Calculated properties

| crystal | space group | system | functional | remark | result | experiment |
|---|---|---|---|---|---|---|
| ZnAlAsSe | R3m | - | BEEF-vdW | - | hole effective mass (harmonic mean over directions) 0.239 m0 | - |
| In<sub>3</sub>Al<sub>2</sub>P<sub>3</sub>Sb<sub>2</sub> | Imm2 | - | r²SCAN | - | hole effective mass (harmonic mean over directions) 0.203 m0 | - |
| Mg<sub>3</sub>Zn<sub>5</sub>S<sub>6</sub>Se<sub>2</sub> | P3m1 | - | GGA-PBEsol | - | hole effective mass (harmonic mean over directions) 0.443 m0 | - |
| C<sub>9</sub>H<sub>5</sub>N | P-1 | +0.75% biaxial strain in the (001) plane | AK13 | - | hole effective mass (harmonic mean over directions) 5.570 m0 | - |
| CsCrTe<sub>2</sub> | R3m | -1% biaxial strain in the (0001) plane | r²SCAN | - | hole effective mass (harmonic mean over directions) 0.672 m0; maximum spin magnetic moment on a single atom 3.379 μB; energy relative to the unstrained structure 1.521 meV per atom; average in-plane stress (tensile positive) -0.722 GPa | - |
| MoSe2 | P-6m2 | at 0.5 GPa | GFN1-xTB (tight binding) | doubtful: it relaxed to a cell whose proportions differ from the given one's by over 8% | hole effective mass (harmonic mean over directions) 1.900 m0 | MoSe2 (phase not stated): hole mass = 0.75 m_e (monolayer, spin-resolved, heavier of two spin-split valence bands) |
| α-PbO2-type SnO<sub>2</sub> | - | -3% biaxial strain in the (100) plane | optB88-vdW | - | hole effective mass (harmonic mean over directions) 1.249 m0 | - |
| BaAg2SiTe3Se | Cmm2 | - | mBJ | - | hole effective mass (harmonic mean over directions) 0.466 m0 | - |
| Rb<sub>2</sub>NaNF<sub>6</sub> | Fm-3m | - | r2SCAN+rVV10 | doubtful | hole effective mass (harmonic mean over directions) 6.648 m0 | - |
| Zn<sub>2</sub>MnPN<sub>4</sub> | Amm2 | - | HISS | - | hole effective mass (harmonic mean over directions) 0.626 m0; maximum spin magnetic moment on a single atom 3.604 μB | - |
| YScO<sub>4</sub> | Cm | +1% biaxial strain in the (001) plane, other dimensions held | r²SCAN | - | hole effective mass (harmonic mean over directions) 1.951 m0; energy relative to the unstrained structure 2.504 meV per atom; average in-plane stress (tensile positive) 3.861 GPa | - |
| 21R-SiC | R3m | at 2 GPa | GGA-PBEsol | - | hole effective mass (harmonic mean over directions) 0.627 m0 | SiC (α, P63mc) at ambient pressure: hole mass = 1 m_e (weighted average) |
| Sr₂AsBr | R-3m | - | DFT-LDA | - | hole effective mass (harmonic mean over directions) 0.525 m0; shear modulus (VRH average) 21.92 GPa; Hill-averaged Young's modulus 55.20 GPa; C<sub>11</sub> 73.01 GPa; C<sub>12</sub> 22.31 GPa | - |
| alpha-CdP<sub>2</sub> | - | -1% biaxial strain in the (100) plane | GGA-PBEsol | - | hole effective mass (harmonic mean over directions) 0.513 m0; energy relative to the unstrained structure 1.368 meV per atom; average in-plane stress (tensile positive) -0.949 GPa | - |
| Ge<sub>5</sub>Si<sub>2</sub> | R3m | at 1.5 GPa | GFN1-xTB (tight binding) | doubtful: the gap is so narrow that the bands may be inverted | hole effective mass (harmonic mean over directions) 0.091 m0 | - |
| MgLi<sub>2</sub>SiTe<sub>4</sub> | I-42m | - | GGA-PBEsol | doubtful | hole effective mass (harmonic mean over directions) 0.995 m0 | - |